Simulation summary

crystal	space group	case	method	result
TaW3N4(11-20) slab	P-6m2, No. 187	4.3 Å slab	r2SCAN	work function 4.1 eV
MgHfBi	-	(100) film, ~11 Å slab cut parallel to the {110} planes of the tetragonal parent structure	PBEsol	lattice constant a 4.331 Å; lattice constant b 7.497 Å; mean distance to the nearest neighbour 2.983 Å; height between the outermost atoms 9.165 Å